Simulation summary

Formula; Case; Functional; Remark; Net W growth per cycle (100 °C) [atoms/nm²]; Net W growth per cycle (200 °C) [atoms/nm²]; Net W growth per cycle (300 °C) [atoms/nm²]
thermal ALD of W on W(110) from WOCl4, then (CH3)3CNH2; doses: 10 Pa for 2 s then 100 Pa for 10 s, with 5 s purges; a mean-field microkinetic model on RPBE//rev-vdW-DF2 (worse than guessing on published processes); "this model missed its lab check; no growth of W; that may be false, as this functional puts deposition too far uphill"; 0.00; 0.00; 0.00